First-principles data

Task: estimate the rev-vdW-DF2 result for the reaction chd* → cyclo[CH2CHCHCHCHCH]* + H* on Ru(0001) precovered with 0.6 cymene per nm² (1.59 nm² cell, chd: 1,3-cyclohexadiene, cymene: p-cymene) (remark: this method missed its lab check on clean surfaces' barriers; the clean surface's cell may differ in width; the top lies below the separated reactants or products).
Answer: coverage-induced shift of the transition-state energy from its clean-surface value, both relative to the gas phase 0.25 eV

Q: What does HISS give for the complex formed by a substitutional Au dopant and interstitial Li (Au<sub>Si</sub>–Li<sub>i</sub>) in Si (net spin moment: 1 μB for charge -1, 0 μB for charge -2) (remark: such barriers missed their lab check, and real ones can be far lower)?
A: The classical electron trapping barrier from configuration-coordinate potential energy curves, defect charge -1 before capture is 0.00 eV and the Marcus-theory energy barrier to electron capture, initial charge -1 is 0.00 eV.